First-principles data

With PET-OMat-S (machine-learned potential), we obtain for ZnRhIrGe (space group #216) a ΔHf of -0.3 eV per atom.
Calculations on a neutral vacant S site (site 2 of 5) in ordered WS1.25Se0.75 (space group #6) (24-atom cell) with TASK yield a calculated largest energy gap near the Fermi level of 0.378 eV and a calculated energy gap between occupied and unoccupied states of 0.378 eV.